Zn(C<sub>2</sub>H<sub>5</sub>)/Rh(111) / rev-vdW-DF2 / shortest bond from adsorbate Zn to surface Rh: 2.59 Å / Zn-C bond length within the adsorbate: 1.98 Å / C-H bond length within the adsorbate: 1.10 Å / C-C bond length within the adsorbate: 1.53 Å